Q: What does vdW-DF2 give for Zr2Ga [I4/mcm]?
A: The net magnetization is 0.00 μB/atom.

Task: estimate the HSE result for ZrIr [Pm-3m].
Answer: net magnetization 0.17 μB/atom